Compound, Symmetry, System, Method, Remark, Result
La2Si2O7 (amorphous), -, "reaction Si-O + H2O → Si-OH + H-O of one molecule with one Si-O bond, one 1.62 Å bond screened for low product energy, nearest neighbours 4 O for the attacked Si and 1 Si plus 2 La for the leaving O, whose remaining bonds lie 100° and 145° from this one", r2SCAN on r2SCAN+rVV10 geometries, "barely checked against measurements; a learned potential made the glass; other bonds change too; probably about 0.2 eV too low, to judge by coupled cluster on molecules; the search is unsure in glasses with a metal; includes the molecule's move from another atom, where it may react more easily; a higher saddle may lie on the way", activation energy E_a from the lowest-energy pre-reaction state at the bond 1.17 eV
amorphous 2:2:1 indium-gallium-zinc oxide, -, "O atom (bonded to 1 In, 1 Ga and 1 Zn; 3.68 Å from the defect) at interstitial H (charge +1; as a hydroxyl; nearest metals In at 2.6 Å, In at 2.8 Å, In at 2.9 Å, In at 3.0 Å and Ga at 3.1 Å)", DFT-r2SCAN, "not checked against measurements; a learned potential made the glass; without the cell's charged background, about 0.2 eV higher per unit of positive charge; with the core hole its sign may differ", initial-state contribution to the O 1s binding energy shift from the average over O atoms in the defect-free film 0.60 eV; change in the atom's initial-state O 1s binding energy on introducing the defect 0.43 eV
neutral Li atom interacting with a neutral W atom in vacuum, -, "lowest state found, impact parameter b = 0, vs. E_cm", scalar-relativistic CCSD(T), "not checked against measurements; lacks spin-orbit coupling, which matters here", classical turning point at 10 eV 1.247 Å; classical turning point at 30 eV 0.995 Å; classical turning point at 100 eV 0.741 Å
elementary step SiBrCl2* → SiCl2* + Br* on Si-terminated MoSi2(10-11) (hexagonal phase), -, -, r2SCAN+rVV10//rev-vdW-DF2, not checked against measurements; the surface itself rearranges, reaction energy for separately adsorbed reactants and products -1.09 eV
the reaction Ir(MeCp)(cod)* → Ir(cyclo[C(CH2)CHCHCHCH])(cod)* + H* on Ir(111) precovered with 0.6 (MeCp) per nm², -, "1.61 nm² cell, cod: 1,5-cyclooctadiene", optB88-vdW//rev-vdW-DF2, the same calculation in rev-vdW-DF2 missed its lab check on clean surfaces' barriers; it binds differently on the clean surface, "transition-state energy relative to that on the clean surface, both referenced to the gas phase 0.22 eV"
the gas-phase protolysis MoO2Br2 + (CH3)2NNH2 → MoO2(CH3N(CH3)NH)Br + HBr, -, -, ωB97X-D3(BJ), -, length of the reacting Mo–Br bond in the first reactant 2.38 Å; Mayer bond order of the first reactant's reacting molybdenum–bromine bond 1.03; Hirshfeld atomic charge on molybdenum in reactant 1 0.83 e; reacting H-N bond distance in reactant 2 1.01 Å; Mayer bond index for the H-N bond that reacts in the second reactant 0.99
TiSi, "Pnma, orthorhombic", "site-exchange disorder, chemical long-range order 0.90 on a scale from 0 for random to 1 for ordered", DFT-PBEsol, -, density ρ 4.29 g/cm^3; volumetric strain with respect to the ideal crystal with an equal number of sites (error bar of at least 0.5 percentage points) 1.3 %
clean Si(111)-2×2 with adatoms, -, "band of the scissor of SiH2 bonded to C and Si (one mode per cell) at the reacting site after the step SiH3CH3(g) → SiH2CH3* + H* (at an adatom and the nearest rest atom (bare Si and bare Si)), cell area 1.5 nm²", DFT-PBEsol, "not checked against measurements; the product may have lower forms; rough, from few k-points", in-plane IR intensity per cell (x + y) 80 km/mol
an adlayer of MeCp on Rh(211), -, 1.78 nm² cell, r2SCAN+rVV10//rev-vdW-DF2, not checked against measurements; the slab's lower magnetic state isn't used, "average formation energy per adsorbate at a coverage of 0.6 nm⁻², relative to gas-phase CH4 and H2 4.42 eV; average formation energy per adsorbate at a coverage of 1.1 nm⁻², relative to gas-phase CH4 and H2 4.44 eV; average formation energy per adsorbate at a coverage of 1.7 nm⁻², relative to gas-phase CH4 and H2 4.54 eV; average formation energy per adsorbate at a coverage of 2.2 nm⁻², relative to gas-phase CH4 and H2 4.58 eV; average formation energy per adsorbate at a coverage of 2.8 nm⁻², relative to gas-phase CH4 and H2 4.94 eV; average formation energy per adsorbate at a coverage of 3.4 nm⁻², relative to gas-phase CH4 and H2 5.28 eV"
amorphous silicon oxyfluoride (SiOF) whose F atomic fraction is 7% (represented by Si36F8O68), -, "one triplet O2 molecule, one cell, at the bottleneck, ring composition Si9O9, d(center–nearest atom, pristine glass) = 1.72 Å, contact d_min = 2.45 Å (O···F)", r2SCAN+rVV10, not checked against measurements; the glass is a bond-switching model; the search can miss sites where the gas takes an electron or reacts, "gas permeation barrier, taken as the maximum insertion energy along the easiest path through the glass with respect to the free gas 0.68 eV; diffusion energy barrier ΔE_diff (top of the easiest pathway through the glass, with the lowest-energy site as zero) 0.99 eV; zero-point energy correction to the permeation barrier 0.04 eV"
amorphous 4:2:3 indium-gallium-zinc oxide, -, "O atom (bonded to 2 In and 2 Zn; 2.70 Å from the defect) at interstitial H (charge -1; as H on metal; nearest metals Zn at 1.6 Å, Zn at 2.0 Å, Ga at 2.5 Å, In at 3.2 Å and In at 3.2 Å)", DFT-r2SCAN, such values missed their lab check; a learned potential made the glass; usually not the lowest form at this charge, C_Q(¹⁷O) 2.70 MHz; η_Q 0.37
amorphous Al2O3 with 7.2 OH per nm², -, "reaction [C4H4N]* + MoCl5 → Cl* + [C4H4N]MoCl4 at a full inhibitor layer of pyrrole (bound by pyrrole + OH* → C4H4N* + H2O; 2.7 per nm²), 1.11 nm² cell", r2SCAN+rVV10, not checked against measurements; one patch of a glass that a learned potential made; the slab has a lower form, "ΔE, separated reactants → adsorbed products -0.03 eV; E(separated products) − E(separated reactants) 0.17 eV"
amorphous Ga-Zn oxide (Ga:Zn = 1:5), -, "O atom (neighbours Ga at 1.87 Å (which has 4 O), Zn at 2.00 Å (4 O), Zn at 2.06 Å (3 O), Zn at 2.08 Å (4 O)), defect-free, quenched sample 1", LAK ΔSCF on r2SCAN geometries, not checked against measurements; a learned potential made the glass, ΔE_B(O 1s) with respect to the pristine-film O average 0.28 eV
a-HfO2 with a surface OH coverage of 6.7 per nm², -, "reaction [C4H9S]* + HfCp2Me2 → Me* + [C4H9S]Hf(C5H5)2Me (HfCp2Me2 = bis(cyclopentadienyl)dimethylhafnium) at a full inhibitor layer of butanethiol (bound by BuSH + OH* → C4H9S* + H2O; 3.3 per nm²), in-plane cell area 1.19 nm², pressure of the gas 10 Pa", transition-state theory on ωB97M-V//r2SCAN+rVV10, not checked against measurements; an unconfirmed saddle; one patch of a glass that a learned potential made; the separated products may be too high; with estimated vibrations, "log10 of the net rate per site in s⁻¹ at 150 °C, ignoring competing reactions -8.1; log10 of the net rate per site in s⁻¹ at 250 °C, ignoring competing reactions -7.1; log10 of the net rate per site in s⁻¹ at 350 °C, ignoring competing reactions -6.4"
SiO2-covered 4H-SiC(1-100), -, added F atom (bonded to 1 Si at 1.59 Å; 1.1 Å into the amorphous SiO2 from the interface) at a Si dangling bond (backed by three C) with added F (charge 0; 0.3 Å into the amorphous SiO2 from the interface) in a stack, PBEsol ΔSCF on HSE06 geometries, atoms' shifts narrowly missed their lab check; one small model of the interface, "fluorine 1s photoelectron binding energy E_b below the 4H-SiC valence-band top, calibrated to one experimental reference line 684.76 eV"
gas-phase negative ion formation via e⁻ + MoHCl → MoCl⁻ + H, -, -, ωB97M-V//ωB97X-D3(BJ), not checked against measurements; a ground state's spin is unsure, "E_th (thermochemical, 0 K) 1.35 eV"
splitting of the cyclic adsorbate CH2CH2CHCHCH into adsorbed CpH and one hydrogen adatom on the silicon-terminated (111) facet of NiSi2, -, -, optB88-vdW//rev-vdW-DF2, not checked against measurements, reaction energy for separately adsorbed reactants and products 0.17 eV
"trifluoroacetylacetone (enol) adsorbed on Si0.5Ge0.5(100)-(2×1), with one H on each dimer atom", -, "not dissociated, surface concentration 0.82E14 cm-2", r2SCAN+rVV10, "one random arrangement of the alloy; at best metastable, as a reacted form is lower in r2SCAN+rVV10", net Bader charge of the adsorbate -0.06 e; VL shift upon adsorption -0.47 eV
Ni, "Fm-3m, cubic", "foreign Cd atom on the (100) crystal face, stepped (9 -1 1) surface without reconstruction, 11.0 Å terraces, steps parallel to [011], one step-edge Ni replaced by Cd every 7.3 Å along the step", DFT-PBEsol, converged only to about 0.04 eV, work function change relative to the clean surface -0.26 eV
rhombohedral perovskite LaAlO3, -, "vacancy-N pair (VLa–NO), charge +2, C1 symmetry, local vibrational mode: the highest of 3 found about its light atoms", DFT-r2SCAN, the structure may be metastable in r2SCAN; further local modes may be missing, fractional contribution of the defect's nitrogen atom to the kinetic energy of the mode 0.56; normalized kinetic energy distribution (KED) weight in the mode for a neighboring O atom 1.28 Å away from the defect's N 0.25; normalized kinetic energy distribution (KED) weight in the mode for a neighboring O atom 1.29 Å away from the defect's N 0.18; angle of the mode eigenvector to the crystallographic c axis at the defect's nitrogen atom 77 °
pristine Ru(0001), -, "reaction [C6H5N]H* + Ta(NMe2)5 → [C6H5N]Ta(NMe2)4* + HNMe2 (Ta(NMe2)5 = pentakis(dimethylamido)tantalum) at a full inhibitor layer of aniline (bound by aniline → C6H6N* + ½ H2; 1.9 per nm²), in-plane cell area 1.57 nm², pressure of the gas 10 Pa", transition-state theory on rev-vdW-DF2//r2SCAN+rVV10, not checked against measurements; with estimated vibrations, "log10 k_fwd (k_fwd in s⁻¹, adsorbed reactant) at 250 °C -0.4"
"gas-phase electron–InBrI collision process yielding the InI⁺ fragment ion, a neutral Br atom and 2 free electrons", -, -, r2SCAN-D4//ωB97X-D3(BJ), not checked against measurements, "E_th (thermochemical, 0 K) 10.48 eV"
cuprite Cu2O, -, W atom occupying a Cu lattice site (WCu), DD-RSH-CAM, this charge state isn't settled, "nearest-neighbour distance d_NN of W (neighbour: O), charge +3 1.89 Å; magnitude of the W displacement from its lattice site for defect charge +3 0.11 Å; nearest-neighbour distance d_NN of W (neighbour: O), charge +1 1.72 Å; magnitude of the W displacement from its lattice site for defect charge +1 0.21 Å; nearest-neighbour distance d_NN of W (neighbour: O), charge -1 1.72 Å; magnitude of the W displacement from its lattice site for defect charge -1 0.45 Å"
pristine Cu(111), -, "TaCl5 adsorbed on a full inhibitor layer of butanethiol (bound by BuSH → C4H9S* + ½ H2; 6.1 per nm²), less one molecule per cell,, 1.48 nm² supercell", optB88-vdW//r2SCAN+rVV10, not checked against measurements, molecular ΔE_ads (negative for binding) -0.91 eV
surface-bound Al(CH3)ClF on aluminum-terminated Al3Ta(110), -, -, rev-vdW-DF2, -, Al–Cl bond distance in the adsorbate 2.36 Å; Al–F bond distance in the adsorbate 1.87 Å
a bilayer of α-In2Se3-type Ga2Se3 (fourfold side up) on α-In2Se3-type Ga2Se3 (fourfold side down) midway between AbBcA BaCcB and AbBcA CbAaC stacking, -, "sites lettered from the bottom, anions in capitals", r2SCAN+rVV10, not checked against measurements, total energy relative to the AbBcA BaCcB stacking 16.59 meV per unit cell; interlayer spacing d (between the facing atomic planes) 3.354 Å
amorphous SiO2 on amorphous InGaZnO4, -, "O atom (bonded to 1 Si at 1.61 Å, 1 In at 2.02 Å and 1 Zn at 2.30 Å; 2.6 Å from the defect's centre; 0.5 Å into the amorphous SiO2 from the interface) at an O vacancy with added F (charge +1; 2.1 Å into the amorphous SiO2 from the interface) in a stack", PBEsol ΔSCF on HSE06 geometries, atoms' shifts narrowly missed their lab check; one small model of the interface; includes a wider rearrangement of the stack; atoms move off their sites; includes this model's interface dipole, "O 1s core-electron binding energy shift (ΔCEBE), zeroed at the interior average of the amorphous InGaZnO4 film without the defect 0.81 eV; O 1s binding energy shift due to initial-state effects, relative to the line averaged over the interior of the amorphous InGaZnO4 before the defect is introduced -0.06 eV; ΔBE(O 1s), final-state component, w.r.t. avg. BE inside defect-free a-InGaZnO4 0.87 eV"
amorphous In-Ga-Zn oxide (In:Ga:Zn = 2:1:3), -, "Zn atom (bonded to 4 O at 1.92 to 2.04 Å), defect-free, quenched sample 1", LAK on r2SCAN geometries, such values missed their lab check; a learned potential made the glass, ⁶⁷Zn quadrupole coupling constant (C_Q) 30.6 MHz
clean NiSi(010) surface (indexed in Pnma with b as the shortest axis), -, "surface Si atom (bonded to 4 Ni and Si, and to F of the adsorbate; 0.1 Å above the adsorbate-free surface's top heavy atom; one of 2 alike) beside reacted WF6 (split into F5W (on Si) and F (on Si)), coverage 0.89 × 10¹⁴ cm⁻²", RPBE ΔSCF on r2SCAN+rVV10 geometries, "its lab check passed, but had no case like this; the thin slab distorts; the surface is metastable, as it has a lower form; other products may be lower", Si 2p3/2 core-level binding energy relative to E_F (calibrated against one experimental peak) 100.08 eV; Si 2p3/2 binding energy shift relative to the substrate peak 0.40 eV
Ge(110) with H termination away from the reaction site, -, "reaction SiHCl3(g) → SiCl3* + H* (dissociative adsorption) at two bonded surface atoms (bare Ge and bare Ge), 1.36 nm² surface cell", transition-state theory on rev-vdW-DF2//r2SCAN+rVV10, r2SCAN+rVV10 missed its lab check on barriers, log10 of the reaction rate per free site in s⁻¹ from the gas at 1 Torr and 300 °C -4.9; log10 of the reaction rate per free site in s⁻¹ from the gas at 1 Torr and 400 °C -4.0; log10 of the reaction rate per free site in s⁻¹ from the gas at 1 Torr and 500 °C -3.3; log10 of the rate coefficient in s⁻¹ for crossing the barrier out of the adsorbed state at 300 °C 3.4; log10 of the rate coefficient in s⁻¹ for crossing the barrier out of the adsorbed state at 400 °C 4.7; log10 of the rate coefficient in s⁻¹ for crossing the barrier out of the adsorbed state at 500 °C 5.6
the gas-phase reaction HfCl(NH2)3 → HfCl(NH2)2 + NH2, -, -, ωB97M-V//PBE0-D3(BJ), not checked against measurements, BDE_298 447.3 kJ mol⁻¹; Gibbs free energy change of the reaction at 298 K and 1 bar 398 kJ mol⁻¹; Gibbs free energy change of the reaction at 500 K and 1 bar 365 kJ mol⁻¹; Gibbs free energy change of the reaction at 700 K and 1 bar 334 kJ mol⁻¹
an extra Co atom in amorphous HfO2, -, "charge 0, mean over cells", r2SCAN+rVV10 on r2SCAN geometries, not checked against measurements; a learned potential made the glass; a lower path may be missing, overall barrier to travel 10 Å from the most stable position 1.95 eV